Computed values

formula; symmetry; case; functional; computed electronic band gap [eV]; measured
Sc2As; P4/nmm; -; vdW-DF-cx; 0.00; -
tetragonal CuLiAuPSe4; I-4; +1.5% strain along [001], no Poisson relaxation; PBEsol; 0.33; -
tetragonal InAuCu2; P4/mmm; -; LAK; 0.00; -
tetragonal In6ZnSiN8; P-42m; -; PBEsol; 0.00; -
hexagonal CuHf4GeC2; P-6m2; -; v2-sregTM; 0.00; -
cubic PtTl2F6; Fm-3m; -; rev-vdW-DF2; 2.43; -
rhombohedral TiMgO3; R3c; using the MgSnO3 cell parameters; MVS; 3.90; unstrained TiMgO3 (R-3): band gap = 3.7 eV (298 K)
Mg4RhPd2Au; R-3m; +2% uniaxial strain along [0001], other dimensions held; HSE06; 0.00; -
trigonal Sr3SSe2; P-3m1; P = 1 GPa; BEEF-vdW; 2.42; -
orthorhombic ZrSc2N; Immm; -; rev-vdW-DF2; 0.00; -
cubic CuBC4N4; P-43m; -; BLYP+U; 4.14; -
AuRhO2; R-3m; -; mBJ; 1.12; -